dried amorphous SiO2 surface exposing strained Si sites (free OH density 1.4 nm⁻²), reaction HfCl4 → HfCl3* + Cl* (opening one of the surface's Si-O bonds), lateral cell area 1.45 nm², under 10 Pa of gas by transition-state theory on HSE06-D3(BJ)//r²SCAN+rVV10 (remark: r2SCAN+rVV10 missed its lab check on sticking probabilities; a higher saddle may lie on the way; one patch of a glass that a learned potential made; the slab has a lower form) → Arrhenius parameter E_a for the rate constant from the adsorbed state at 250 °C 0.25 eV, log10 of the rate constant from the adsorbed state in s⁻¹ at 250 °C 10.4, log10 of the backward rate constant (s⁻¹) at 250 °C -8.0, log10 γ (γ = reaction probability per collision) at 250 °C 0.0
Ru(0001) + (2×2)-O_hcp at θ = 1/4, reaction HfCl4 → HfCl3* + Cl* at a full inhibitor layer of aniline (bound by aniline → C6H6N* + ½ H2; 4.0 per nm²), less one molecule per cell,, A = 1.76 nm² per cell by optB88-vdW//r²SCAN+rVV10 (remark: not checked against measurements) → reaction energy before product desorption, relative to the separated reactants -2.36 eV
clean W(110) surface, reaction Al(iBu)3 → Al(iBu)2* + iBu* (Al(iBu)3 = triisobutylaluminium) at a full inhibitor layer of aniline (bound by aniline → C6H6N* + ½ H2; 2.7 per nm²), A = 1.48 nm² per cell by rev-vdW-DF2//r²SCAN+rVV10 (remark: not checked against measurements; an unconfirmed saddle) → TS energy relative to separated reactants 1.82 eV, activation energy E_a referenced to the adsorbed state 3.00 eV, change in transition-state energy due to the inhibitor (inhibited − uninhibited, most favorable site on each) 4.41 eV
a-HfO2 with 6.7 F/nm², reaction [C6H6N]H* + Ru(EtCp)2 → [C6H6N]Ru(EtCp)* + EtCpH (Ru(EtCp)2 = bis(ethylcyclopentadienyl)ruthenium) at a full inhibitor layer of aniline (bound by aniline → aniline*; 3.3 per nm²), less one molecule per cell,, lateral cell area 1.19 nm², under 10 Pa of gas by transition-state theory on rev-vdW-DF2//r²SCAN+rVV10 (remark: not checked against measurements; an unconfirmed saddle; one patch of a glass that a learned potential made; other bonds change too; the slab has a lower form; with estimated vibrations) → Arrhenius parameter E_a for the rate constant from the adsorbed state at 250 °C 2.95 eV, log10 of the rate constant from the adsorbed state in s⁻¹ at 250 °C -15.1, log10 of the backward rate constant (s⁻¹) at 250 °C 4.8, log10 γ (γ = reaction probability per collision) at 250 °C -25.1
TiN(100) (clean surface), reaction Mo(cht)(CO)3 → C10H7MoO3* + H* (by C-H scission, on the surface's metal atoms; Mo(cht)(CO)3 = tricarbonyl(cycloheptatriene)molybdenum) at a full inhibitor layer of pyridine (bound by pyridine → C5H4N* + ½ H2; 4.5 per nm²), lateral cell area 1.78 nm², under 10 Pa of gas by transition-state theory on optB88-vdW//r²SCAN+rVV10 (remark: not checked against measurements; a higher saddle may lie on the way; with estimated vibrations) → log10 γ (γ = reaction probability per collision) at 250 °C -31.3
native oxide of molybdenum, modeled as amorphous MoO3 with 4.1 OH per nm², MoCl5 adsorbed on a full inhibitor layer of bis(dimethylamino)dimethylsilane (bound by SiMe2(NMe2)2 + H* → SiC4H12N* + C2H7N; 2.0 per nm²), A = 1.46 nm² per cell by r²SCAN+rVV10 (remark: a structure isn't fully relaxed; one patch of a glass that a learned potential made) → nearest-neighbour distance from the molecule's Mo to inhibitor N 2.44 Å, Δz of the precursor's Mo from the undisturbed layer's top heavy atom, positive above it 1.2 Å, Bader charge of the adsorbate -0.21 e
bare Cu(111), reaction [C4H9S]* + Si(NCO)4 → NCO* + [C4H9S]Si(NCO)3 at a full inhibitor layer of butanethiol (bound by BuSH → C4H9S* + ½ H2; 6.1 per nm²), 1.48 nm² cell, gas at 10 Pa by transition-state theory on rev-vdW-DF2//r²SCAN+rVV10 (remark: not checked against measurements; a surface atom is drawn up, over an unknown barrier; an inhibitor lifts off the surface, over an unknown barrier; from a constrained structure, not a true saddle; with estimated vibrations) → Arrhenius parameter E_a for the rate constant from the adsorbed state at 250 °C 4.20 eV, log10 of the rate constant from the adsorbed state in s⁻¹ at 250 °C -28.7, log10 γ (γ = reaction probability per collision) at 250 °C -44.0
hydroxylated hexagonal La2O3(0001), with 10.0 OH per nm², reaction [C4H9S]* + MoO2Cl2 → Cl* + [C4H9S]MoO2Cl at a full inhibitor layer of butanethiol (bound by BuSH + OH* → C4H9S* + H2O; 5.8 per nm²), 1.20 nm² cell by rev-vdW-DF2//r²SCAN+rVV10 (remark: not checked against measurements; other bonds change too; the slab has a lower form; the surface has many forms, and lower ones may exist) → reaction energy between isolated reactants and isolated products -0.27 eV
amorphous Al2O3 with 7.2 OH per nm², reaction SiH3Cl → SiH3* + Cl* (with one of the surface's OH pulled off it and onto the Si in the product's settled form, so that the unit has no bond to the surface), 1.11 nm² cell by optB88-vdW//r²SCAN+rVV10 (remark: r2SCAN+rVV10 missed its lab check on barriers; a lower path may exist; one patch of a glass that a learned potential made; the slab has a lower form) → TS energy relative to separated reactants 0.21 eV